Calculated properties

* FrPtCl5F (Cm): DFT-HSE06 (remark: doubtful: the cell and its end members may not have kept one structure) FrPtF6–FrPtCl6 mixing energy (R-3m endmembers as reference) -5.601 meV/atom